HfVN2 [Pmmn] by PBE => lattice parameter a 2.993 Å, lattice parameter b 5.332 Å, c-axis length 5.116 Å, ρ 10.47 g/cm³, average nearest-neighbor distance 2.146 Å, minimum nearest-neighbour distance 2.124 Å
Zn3CdS4 [P-43m] by r2SCAN => max. Γ phonon freq. (computed cell) 326.0 cm-1
(11-20) rhombohedral InAlS3 surface [R3c], 12.6 Å film by PBEsol => average nearest-neighbor distance 2.386 Å, slab thickness between the outermost nuclei 12.23 Å, minimum nearest-neighbour distance 2.238 Å
trigonal ZrCo6Ge6 [P-31m], Bi_Ge center (site 3 of 3), 1 in 18 by PBE => lattice parameter a 5.103 Å, c-axis length 7.839 Å, ⟨dNN⟩ (dopant site, 6-fold coordination) 2.577 Å, volume change per atom 2.352 %
Al2InF9 [P-3m1] by PBE => ΔEf -3.1 eV per atom
CaCu5-type YNi5, Hf_Y center, 1 in 6 by r2SCAN (remark: doubtful: it includes the strain energy of another functional's geometry) => substitution energy 0.2 eV
(010) orthorhombic GeSi4C surface [Imm2], 3.7 Å film by r2SCAN => WF 4.8 eV
SnO2 [P3221] by MS2 (remark: doubtful: it includes the strain energy of another functional's geometry) => ΔEf -1.5 eV per atom [experimental value: SnO2 (P42/mnm): formation enthalpy -1.995 eV/atom (298 K)]
(010) orthorhombic Cd3SSeTe surface [Imm2], 4.4 Å film by PBE => ionisation energy 5.4 eV
rhombohedral Zn2HfSnO6 [R3], Ag_Zn center (site 1 of 2), 25% Ag by PBE => lattice parameter a 5.382 Å, c-axis length 14.48 Å, ⟨dNN⟩ (dopant site, 3-fold coordination) 2.224 Å, volume change per atom 2.422 %
rhombohedral PtPd2Bi3 [R-3c] by PET-OMat-S (machine-learned potential) => volume 23 Å³/atom
trigonal Pb3SSeTe [P3m1], P_Te center, 1 in 4 by PET-MAD-S 1.6 (machine-learned potential) => substitution energy 1.2 eV